Relaxed structures from a DFT study of Ge on Ga's site at the Ga core of the 30° Shockley partial in GaAs (F-43m)

They can include metastable forms and reference structures, such as a clean host or a free molecule. Learned potentials proposed many of the starting structures, and made any amorphous part.

The defect in the perfect supercell (As288Ga287Ge, charge -1), relaxed in r2SCAN:
576
Lattice="20.8284 -19.6372 0 20.8284 19.6372 0 0 0 16.0337" pbc="T T T"
As 20.826 -17.182 0.001
Ga 23.139 -16.365 0.001
As 16.199 -13.908 0.001
As 23.139 -13.911 0.001
Ga 18.513 -13.091 0.001
Ga 25.453 -13.092 0.002
As 11.572 -10.635 0.001
As 18.513 -10.636 0.001
As 25.449 -10.637 0.004
Ga 13.886 -9.817 0
Ga 20.827 -9.819 0.001
Ga 27.764 -9.82 0.001
As 13.886 -7.362 0
As 20.828 -7.365 0
As 27.766 -7.363 0.006
Ga 9.257 -6.544 0
Ga 16.2 -6.545 0
Ga 23.144 -6.547 0
Ga 30.072 -6.511 0.019
As 9.257 -4.09 0
As 16.201 -4.091 0
As 23.146 -4.092 0.001
As 30.115 -4.064 0.002
Ga 4.625 -3.273 0.001
Ga 11.572 -3.271 0
Ga 18.517 -3.274 0
Ga 25.464 -3.276 0
As 4.627 -0.819 0.001
As 11.572 -0.817 0
As 18.517 -0.821 0
As 25.462 -0.82 0
As 32.401 -0.823 -0.002
As 39.341 -0.815 -0.001
Ga 6.941 0 0.001
Ga 13.887 0.002 0
Ga 20.832 -0.001 0
Ga 41.652 0 0
As 6.941 2.453 0.001
As 13.887 2.456 -0.001
As 20.831 2.453 0
As 27.774 2.454 0
As 34.714 2.459 0.001
Ga 9.257 3.273 0.001
Ga 16.203 3.271 0
Ga 23.146 3.272 0
Ga 30.089 3.274 0
Ga 37.026 3.274 0
As 9.256 5.724 0
As 16.202 5.722 0.001
As 23.145 5.727 0
As 30.086 5.73 0.001
Ga 18.514 6.547 0.002
Ga 25.459 6.546 0
Ga 32.4 6.547 0
Ga 11.57 6.555 0.004
As 18.517 9.001 0.002
As 25.459 9.001 0
Ga 13.916 9.815 0.05
Ga 20.828 9.82 0.001
Ga 27.772 9.82 0
As 20.829 12.274 0
As 27.772 12.275 0
Ga 16.224 13.125 0.003
Ga 23.141 13.091 0
As 23.141 15.546 0
As 13.934 12.285 0.079
Ga 19.667 -16.366 2.005
As 19.669 -13.911 2.005
As 26.614 -13.909 2.005
Ga 15.042 -13.091 2.005
Ga 21.982 -13.093 2.006
As 15.042 -10.636 2.005
As 21.981 -10.638 2.006
As 28.927 -10.635 2.004
Ga 10.415 -9.817 2.004
Ga 17.356 -9.818 2.005
Ga 24.295 -9.819 2.007
As 10.415 -7.362 2.004
As 17.357 -7.364 2.005
As 24.294 -7.364 2.008
As 31.244 -7.363 2.003
Ga 12.729 -6.544 2.004
Ga 19.672 -6.547 2.004
Ga 26.609 -6.547 2.006
Ga 33.549 -6.511 2.023
As 5.785 -4.09 2.005
As 12.729 -4.09 2.005
As 19.674 -4.093 2.004
As 26.622 -4.091 2.004
As 33.542 -4.064 1.982
Ga 8.099 -3.272 2.005
Ga 15.044 -3.272 2.004
Ga 21.989 -3.275 2.004
Ga 28.942 -3.27 1.995
Ga 35.866 -3.283 1.997
As 1.155 -0.819 2.004
As 8.1 -0.818 2.005
As 15.044 -0.818 2.004
As 21.989 -0.82 2.004
As 28.931 -0.814 2.006
As 35.867 -0.821 2
Ga 3.468 -0.001 2.005
Ga 10.414 0.001 2.005
Ga 17.36 -0.002 2.004
Ga 24.306 -0.002 2.003
Ga 31.25 -0.003 1.996
Ga 38.178 -0.004 2.003
As 3.47 2.454 2.005
As 10.415 2.453 2.005
As 17.36 2.451 2.005
As 24.303 2.453 2.004
As 31.243 2.456 2.005
As 38.183 2.454 2.005
Ga 5.784 3.274 2.004
Ga 12.73 3.273 2.005
Ga 19.674 3.272 2.005
Ga 26.618 3.272 2.004
Ga 33.557 3.274 2.004
As 12.732 5.724 2.005
As 19.675 5.726 2.004
As 26.616 5.728 2.004
As 33.556 5.73 2.005
Ga 8.1 6.549 2.003
Ga 15.055 6.522 2.019
Ga 21.988 6.545 2.005
Ga 28.93 6.548 2.004
As 15.066 8.962 2.037
As 21.989 9 2.005
As 28.929 9.003 2.004
Ga 10.418 9.815 1.999
Ga 17.364 9.816 2.011
Ga 24.302 9.819 2.005
As 17.366 12.273 2.006
As 24.301 12.274 2.004
Ga 19.676 13.089 2.01
Ga 26.614 13.093 2.005
As 19.666 15.546 2
Ga 21.979 16.363 2.004
As 20.826 -17.184 4.009
Ga 23.14 -16.365 4.009
As 16.198 -13.91 4.009
As 23.142 -13.91 4.009
Ga 18.512 -13.092 4.009
Ga 25.457 -13.09 4.009
As 11.571 -10.635 4.009
As 18.512 -10.637 4.01
As 25.456 -10.636 4.01
Ga 13.885 -9.818 4.009
Ga 20.825 -9.819 4.01
Ga 27.773 -9.816 4.008
As 13.885 -7.363 4.009
As 20.826 -7.365 4.01
As 27.772 -7.362 4.009
Ga 9.258 -6.544 4.008
Ga 16.199 -6.545 4.008
Ga 23.141 -6.546 4.011
Ga 30.09 -6.544 4.006
As 9.257 -4.09 4.009
As 16.201 -4.091 4.008
As 23.146 -4.091 4.009
As 30.089 -4.088 4.007
As 37.026 -4.091 4.007
Ga 4.627 -3.272 4.009
Ga 11.572 -3.272 4.009
Ga 18.517 -3.276 4.008
Ga 25.464 -3.275 4.006
Ga 32.407 -3.271 3.999
As 4.628 -0.817 4.009
As 11.572 -0.818 4.009
As 18.518 -0.823 4.007
As 25.46 -0.819 4.009
As 32.398 -0.814 4.01
As 39.339 -0.82 4.008
Ga 6.942 0.002 4.009
Ga 13.887 -0.001 4.009
Ga 20.833 -0.002 4.008
Ga 27.776 0 4.008
Ga 34.715 -0.004 4.005
As 6.943 2.456 4.009
As 13.888 2.452 4.01
As 20.833 2.452 4.008
As 27.773 2.456 4.01
As 34.713 2.454 4.009
Ga 9.258 3.276 4.009
Ga 16.207 3.261 4.014
Ga 23.147 3.271 4.008
Ga 30.088 3.274 4.007
Ga 37.026 3.271 4.009
As 9.259 5.73 4.008
As 16.211 5.71 4.019
As 23.147 5.726 4.008
As 30.086 5.73 4.009
Ga 11.576 6.549 4.008
Ga 18.52 6.544 4.01
Ga 25.46 6.546 4.008
Ga 32.4 6.547 4.009
As 11.574 9.003 4.009
As 18.524 8.999 4.012
As 25.46 9.001 4.008
Ga 13.892 9.817 4.011
Ga 20.835 9.818 4.011
Ga 27.773 9.82 4.008
As 13.885 12.273 4.01
As 20.836 12.273 4.012
As 27.773 12.275 4.008
Ga 16.2 13.091 4.006
Ga 23.146 13.092 4.011
As 23.142 15.547 4.008
Ga 18.51 16.36 4.007
Ga 20.824 19.635 4.008
Ga 19.668 -16.366 6.013
As 19.669 -13.911 6.013
As 26.615 -13.908 6.013
Ga 15.041 -13.092 6.013
Ga 21.984 -13.092 6.013
As 15.041 -10.636 6.013
As 21.984 -10.637 6.013
As 28.93 -10.635 6.013
Ga 10.415 -9.817 6.013
Ga 17.354 -9.819 6.013
Ga 24.299 -9.818 6.013
As 10.415 -7.362 6.013
As 17.355 -7.364 6.013
As 24.3 -7.364 6.013
As 31.244 -7.361 6.013
Ga 12.729 -6.545 6.013
Ga 19.669 -6.547 6.013
Ga 26.618 -6.546 6.013
Ga 33.564 -6.548 6.013
As 5.786 -4.089 6.013
As 12.729 -4.091 6.013
As 19.674 -4.093 6.013
As 26.618 -4.091 6.013
As 33.554 -4.091 6.013
Ga 8.099 -3.271 6.013
Ga 15.044 -3.274 6.013
Ga 21.99 -3.274 6.013
Ga 28.936 -3.276 6.013
Ga 35.869 -3.278 6.013
As 1.155 -0.819 6.013
As 8.1 -0.816 6.013
As 15.045 -0.821 6.013
As 21.989 -0.82 6.013
As 28.93 -0.818 6.013
As 35.868 -0.82 6.013
Ga 3.469 0 6.013
Ga 10.415 0.002 6.013
Ga 17.363 -0.01 6.013
Ga 24.305 -0.002 6.013
Ga 31.245 0.002 6.013
Ga 38.182 -0.005 6.013
As 17.366 2.44 6.013
As 3.471 2.455 6.013
As 10.416 2.456 6.013
As 24.303 2.453 6.013
As 31.242 2.458 6.013
As 38.183 2.452 6.013
Ga 5.785 3.275 6.013
Ga 12.732 3.274 6.013
Ga 19.677 3.27 6.013
Ga 26.617 3.274 6.013
Ga 33.557 3.272 6.013
As 12.731 5.727 6.013
As 19.679 5.724 6.013
As 26.616 5.729 6.013
As 33.556 5.728 6.013
Ga 8.102 6.549 6.013
Ga 15.047 6.544 6.013
Ga 21.991 6.544 6.013
Ga 28.93 6.548 6.013
As 15.047 8.999 6.013
As 21.995 8.998 6.013
As 28.929 9.003 6.013
Ga 10.419 9.822 6.013
Ga 17.361 9.819 6.013
Ga 24.306 9.819 6.013
As 17.358 12.273 6.013
As 24.306 12.274 6.013
Ga 19.671 13.091 6.013
Ga 26.618 13.094 6.013
As 19.67 15.546 6.013
Ga 21.983 16.363 6.013
As 20.826 -17.184 8.018
Ga 23.14 -16.365 8.017
As 16.198 -13.91 8.017
As 23.142 -13.91 8.017
Ga 18.512 -13.092 8.017
Ga 25.457 -13.09 8.017
As 11.571 -10.635 8.017
As 18.512 -10.637 8.017
As 25.456 -10.636 8.017
Ga 13.885 -9.818 8.018
Ga 20.826 -9.819 8.016
Ga 27.772 -9.816 8.018
As 13.885 -7.363 8.018
As 20.826 -7.365 8.016
As 27.772 -7.362 8.018
Ga 9.258 -6.544 8.018
Ga 16.199 -6.545 8.018
Ga 23.14 -6.546 8.016
Ga 30.091 -6.544 8.021
As 9.257 -4.09 8.017
As 16.201 -4.092 8.018
As 23.146 -4.091 8.018
As 30.089 -4.089 8.02
As 37.026 -4.091 8.019
Ga 4.627 -3.272 8.018
Ga 11.572 -3.272 8.017
Ga 18.517 -3.276 8.018
Ga 25.464 -3.275 8.02
Ga 32.407 -3.271 8.027
As 4.628 -0.817 8.017
As 11.572 -0.818 8.017
As 18.518 -0.823 8.019
As 25.461 -0.819 8.018
As 32.398 -0.814 8.017
As 39.339 -0.82 8.019
Ga 6.942 0.002 8.017
Ga 13.887 -0.001 8.017
Ga 20.833 -0.002 8.018
Ga 27.776 0 8.018
Ga 34.715 -0.004 8.021
As 6.943 2.456 8.018
As 13.888 2.452 8.017
As 20.833 2.452 8.018
As 27.773 2.456 8.017
As 34.713 2.454 8.018
Ga 9.258 3.276 8.018
Ga 16.207 3.261 8.012
Ga 23.147 3.271 8.018
Ga 30.088 3.274 8.019
Ga 37.026 3.271 8.018
As 9.259 5.73 8.018
As 16.211 5.71 8.007
As 23.147 5.726 8.018
As 30.086 5.73 8.017
Ga 11.576 6.549 8.018
Ga 18.52 6.544 8.016
Ga 25.46 6.546 8.018
Ga 32.4 6.547 8.017
As 11.574 9.003 8.017
As 18.524 8.999 8.014
As 25.46 9.001 8.018
Ga 13.892 9.817 8.016
Ga 20.835 9.818 8.015
Ga 27.773 9.82 8.018
As 13.885 12.274 8.017
As 20.836 12.273 8.014
As 27.773 12.275 8.018
Ga 16.2 13.091 8.02
Ga 23.146 13.092 8.015
As 23.142 15.547 8.018
Ga 18.51 16.36 8.019
Ga 20.824 19.635 8.018
Ga 19.667 -16.366 10.021
As 19.669 -13.911 10.021
As 26.613 -13.909 10.021
Ga 15.042 -13.091 10.021
Ga 21.982 -13.093 10.021
As 15.042 -10.636 10.021
As 21.981 -10.638 10.02
As 28.927 -10.635 10.022
Ga 10.415 -9.817 10.022
Ga 17.356 -9.818 10.021
Ga 24.295 -9.819 10.019
As 10.415 -7.362 10.022
As 17.357 -7.364 10.022
As 24.294 -7.364 10.019
As 31.244 -7.364 10.023
Ga 12.729 -6.544 10.022
Ga 19.672 -6.547 10.022
Ga 26.609 -6.547 10.021
Ga 33.549 -6.511 10.004
As 5.785 -4.09 10.022
As 12.729 -4.09 10.022
As 19.674 -4.093 10.022
As 26.622 -4.091 10.023
As 33.542 -4.064 10.045
Ga 8.099 -3.272 10.021
Ga 15.044 -3.272 10.022
Ga 21.989 -3.275 10.022
Ga 28.942 -3.27 10.031
Ga 35.866 -3.283 10.029
As 1.155 -0.819 10.022
As 8.1 -0.818 10.021
As 15.044 -0.818 10.022
As 21.989 -0.82 10.022
As 28.931 -0.814 10.02
As 35.867 -0.821 10.027
Ga 3.468 -0.001 10.022
Ga 10.414 0.001 10.021
Ga 17.36 -0.002 10.022
Ga 24.306 -0.002 10.023
Ga 31.25 -0.003 10.03
Ga 38.177 -0.003 10.024
As 3.47 2.454 10.021
As 10.415 2.453 10.021
As 17.36 2.45 10.022
As 24.303 2.453 10.022
As 31.243 2.456 10.021
As 38.183 2.454 10.022
Ga 5.784 3.274 10.022
Ga 12.73 3.273 10.021
Ga 19.674 3.272 10.022
Ga 26.618 3.272 10.023
Ga 33.557 3.274 10.022
As 12.732 5.724 10.021
As 19.675 5.726 10.022
As 26.616 5.728 10.022
As 33.556 5.73 10.021
Ga 8.1 6.549 10.024
Ga 15.055 6.522 10.007
Ga 21.988 6.545 10.022
Ga 28.93 6.548 10.022
As 15.066 8.962 9.99
As 21.989 9 10.022
As 28.929 9.003 10.022
Ga 10.418 9.814 10.027
Ga 17.363 9.817 10.016
Ga 24.302 9.819 10.022
As 17.367 12.273 10.02
As 24.301 12.274 10.022
Ga 19.676 13.089 10.017
Ga 26.614 13.093 10.022
As 19.666 15.545 10.026
Ga 21.979 16.363 10.022
As 13.934 12.286 11.948
As 20.826 -17.182 12.026
Ga 23.139 -16.365 12.025
As 16.199 -13.908 12.026
As 23.139 -13.911 12.025
Ga 18.513 -13.091 12.026
Ga 25.453 -13.092 12.025
As 11.572 -10.635 12.026
As 18.513 -10.636 12.026
As 25.449 -10.637 12.023
Ga 13.886 -9.817 12.026
Ga 20.827 -9.819 12.026
Ga 27.764 -9.82 12.025
As 13.886 -7.362 12.026
As 20.829 -7.365 12.026
As 27.766 -7.363 12.02
Ga 9.257 -6.544 12.026
Ga 16.2 -6.545 12.026
Ga 23.144 -6.546 12.026
Ga 30.072 -6.512 12.007
As 9.257 -4.09 12.026
As 16.201 -4.091 12.026
As 23.146 -4.092 12.026
As 30.115 -4.065 12.025
Ga 4.625 -3.273 12.026
Ga 11.572 -3.271 12.026
Ga 18.517 -3.274 12.026
Ga 25.464 -3.276 12.026
As 4.627 -0.819 12.026
As 11.572 -0.817 12.026
As 18.517 -0.821 12.026
As 25.462 -0.82 12.026
As 32.402 -0.823 12.028
As 39.341 -0.815 12.027
Ga 6.941 0 12.025
Ga 13.887 0.003 12.026
Ga 20.832 -0.001 12.026
Ga 27.78 -0.002 12.029
Ga 34.709 0.002 12.035
Ga 41.652 0 12.026
As 6.941 2.453 12.026
As 13.887 2.456 12.027
As 20.831 2.454 12.026
As 27.774 2.454 12.026
As 34.714 2.459 12.025
Ga 9.257 3.273 12.025
Ga 16.203 3.271 12.026
Ga 23.146 3.272 12.026
Ga 30.089 3.274 12.026
Ga 37.026 3.274 12.027
As 9.256 5.724 12.027
As 16.202 5.722 12.025
As 23.145 5.727 12.026
As 30.086 5.73 12.025
Ga 18.515 6.547 12.025
Ga 25.459 6.546 12.026
Ga 32.4 6.547 12.026
Ga 11.57 6.555 12.022
As 11.573 9.004 12.028
As 18.517 9.001 12.025
As 25.459 9.001 12.026
Ga 13.915 9.816 11.977
Ga 20.828 9.82 12.025
Ga 27.772 9.82 12.026
As 20.829 12.274 12.026
As 27.772 12.275 12.026
Ga 16.225 13.126 12.023
Ga 23.141 13.091 12.026
As 23.141 15.546 12.026
Ga 18.498 16.367 12.03
As 37.015 -4.065 12.05
Ga 32.468 -3.286 12.141
Ga 19.667 -16.364 14.03
As 19.67 -13.909 14.03
As 26.599 -13.925 14.03
Ga 15.042 -13.09 14.03
Ga 21.984 -13.092 14.03
As 28.886 -10.674 14.03
As 15.043 -10.635 14.03
As 21.984 -10.637 14.03
Ga 10.415 -9.817 14.03
Ga 17.357 -9.818 14.03
Ga 24.298 -9.818 14.03
Ga 31.184 -9.822 14.03
As 10.415 -7.362 14.03
As 17.357 -7.363 14.03
As 24.301 -7.364 14.03
As 31.15 -7.352 14.03
Ga 12.729 -6.544 14.03
Ga 19.672 -6.547 14.03
Ga 26.618 -6.545 14.03
As 33.557 -4.342 14.03
As 5.785 -4.09 14.03
As 12.729 -4.09 14.03
As 19.674 -4.092 14.03
As 26.62 -4.091 14.03
Ga 8.099 -3.271 14.03
Ga 15.044 -3.272 14.03
Ga 21.99 -3.274 14.03
Ga 28.941 -3.282 14.03
Ga 35.737 -3.287 14.03
As 1.153 -0.821 14.03
As 8.1 -0.817 14.03
As 15.044 -0.818 14.03
As 21.989 -0.819 14.03
As 28.937 -0.821 14.03
As 35.868 -0.823 14.03
Ga 3.465 -0.005 14.03
Ga 10.415 0.003 14.03
Ga 17.36 -0.002 14.03
Ga 24.306 -0.003 14.03
Ga 31.255 0.002 14.03
Ga 38.173 -0.003 14.03
As 3.464 2.448 14.03
As 10.416 2.456 14.03
As 17.36 2.451 14.03
As 24.303 2.453 14.03
As 31.243 2.459 14.03
As 38.184 2.455 14.03
Ga 5.776 3.262 14.03
Ga 12.73 3.283 14.03
Ga 19.674 3.273 14.03
Ga 26.618 3.272 14.03
Ga 33.557 3.274 14.03
As 12.73 5.735 14.03
As 19.672 5.727 14.03
As 26.616 5.728 14.03
As 33.557 5.73 14.03
Ga 8.081 6.523 14.03
Ga 21.986 6.546 14.03
Ga 28.93 6.547 14.03
Ga 15.049 6.554 14.03
As 15.042 9.003 14.03
As 21.987 9.001 14.03
As 28.929 9.002 14.03
Ga 17.352 9.813 14.03
Ga 24.3 9.819 14.03
Ge 12.73 11.684 14.03
As 17.357 12.272 14.03
As 24.301 12.274 14.03
Ga 19.666 13.092 14.03
Ga 26.614 13.093 14.03
As 19.666 15.547 14.03
Ga 21.978 16.361 14.03
Ga 32.468 -3.286 15.919
As 37.014 -4.065 16.01
Ga 27.78 -0.002 16.03
Ga 34.709 0.001 16.025
As 11.573 9.004 16.032
Ga 18.498 16.367 16.03
